Simulation summary

We ran r²SCAN on ilmenite-type ZnGeO$_{3}$ (R$\bar{3}$) and found that its vibrational Helmholtz free energy at 50 K is 72 meV atom⁻¹, its vibrational Helmholtz free energy at 100 K is 71 meV atom⁻¹, its vibrational Helmholtz free energy at 200 K is 63 meV atom⁻¹, its vibrational Helmholtz free energy at 298 K is 49 meV atom⁻¹, its vibrational Helmholtz free energy at 600 K is -30 meV atom⁻¹ and its vibrational Helmholtz free energy at 1000 K is -189 meV atom⁻¹.

When Cr$_{5}$MgSe$_{8}$ (F$\bar{4}$3m) is calculated with r²SCAN, the vibrational Helmholtz free energy at 50 K is 32 meV atom⁻¹, the vibrational Helmholtz free energy at 100 K is 28 meV atom⁻¹, the vibrational Helmholtz free energy at 200 K is 10 meV atom⁻¹, the vibrational Helmholtz free energy at 298 K is -20 meV atom⁻¹, the vibrational Helmholtz free energy at 600 K is -152 meV atom⁻¹ and the vibrational Helmholtz free energy at 1000 K is -387 meV atom⁻¹.